DFT results

compound; symmetry; theory; atomic volume [A^3/atom]
dicalcium aluminate (Ca2Al2O5); Fmmm; DFT-PBEsol; 11.3
Al6N2P3As; P3m1; MACE-MPA-0 (machine-learned potential); 17.5